- Tb4HgS2 (space group R-3m): r2SCAN meta-GGA (remark: 4f moments left out; the magnetic order is undecided) magnetic moment 0.1 μ_B/atom
- orthorhombic Zr4ScSr23O32 (space group Cmmm, #65): r2SCAN0 crystallographic density D_x 4.80 g/cm^3, decomposition energy ΔE_d (compound minus competing phases) 61 meV atom⁻¹